DFT results

rev-vdW-DF2 gives the reaction CH3CH2I* → CH2CH2I* + H* on Ru(0001) precovered with 4.9 C2H5 per nm² (1.02 nm² cell) (remark: this method missed its lab check on clean surfaces' barriers; the layer has a lower arrangement that the search missed; the barrier may be too high, as the path starts above the reactants' lowest state; the search may have missed a lower arrangement of the layer; the clean surface's value is doubtful) an energy of the transition state less that on the clean surface, both relative to the gas of 1.59 eV.